{"compound": "bare a-Al2O3", "system": "Ti atom (in Cl3Ti; bonded to 3 Cl, and to 2 O of the surface) of reacted TiCl4 (split into Cl3Ti (on Al and O) and Cl (on Al)), 0.90 nm⁻² coverage", "method": "r2SCAN ΔSCF on r2SCAN+rVV10 geometries", "remark": "not checked against measurements; one small patch, and a learned potential made the glass; other products may be lower; less sure for a transition metal in a compound", "Ti 2p3/2 initial-state shift vs. Ti bound to 4 Cl in TiCl4(g) [eV]": 0.40}